Computed values

Se substituting for Ge (site 2 of 2) in Ag4CdGe2S7 [Cc] (1 in 4) was studied in PET-OMat-S (machine-learned potential), where its substitutional energy equals 2.29 eV.
Within DFT (r2SCAN), a V2Se3(010) slab [P21/m] (film 11.4 angstroms in thickness) is found to have an electronic DOS in a window of about ±0.2 eV centered on the Fermi energy of 0.539 states/eV per atom.
Cd replacing Sc in ScCu2InO4 [C2/m] (1 out of 4) was studied in HISS, where its calculated largest energy gap near the Fermi level equals 1.748 eV, its calculated gap between the highest occupied and lowest unoccupied levels equals 0.872 eV, its cell spin magnetic moment equals 1 Bohr magnetons and its largest atomic spin magnetic moment equals 0.475 Bohr magnetons.
A (100) slab of WIr3 (t_film ≈ 9 Å, surface ∥ parent {0001}_hex, Co replacing the outermost Ir) was studied in hybrid DFT (HSE06), where its electronic DOS in a window of about ±0.2 eV centered on the Fermi energy equals 0.394 states/eV per atom, its spin polarization P close to the Fermi level equals -12.72 % and its largest atomic spin magnetic moment equals 2.062 Bohr magnetons.
Within r2SCAN+SOC, BaAuAl2Ge [I4mm] is found to have a cell volume per atom of 22.4 Å3/atom.
Bi substituting for Si in LiGaSi2O6 [C2/c] (1 in 8) was studied in PBEsol+D3(BJ) (remark: doubtful: it includes the strain energy of another functional's geometry), where its substitutional energy equals 8.53 eV.
Within DFT-PBEsol, Co5Ni4Cu2Ag [Cm] (remark: doubtful: the cells may differ in a second way, such as a distortion that only some of them made, so their differences needn't come from the stated change) is found to have an enthalpy of mixing ΔH_mix from the Cm end members Co5Ni4Cu3 and Co5Ni4Ag3 of 23.51 meV per atom.
Mg5NiRh5P [P1] (long dopant–dopant distance) was studied in AM05 (remark: doubtful: it includes the strain energy of another functional's geometry), where its pair interaction energy E_int (negative values indicate attraction) equals 0.091 eV.